Simulation summary

formula & symmetry & functional & result \\
\hline
Ni$_{2}$GeBi & Amm2, #38 & DFT-PBE & magnetic moment 0.00 μB per atom \\
CuCd2ZnO4 & P3m1 & DFT-PBEsol & formation energy -0.93 eV per atom \\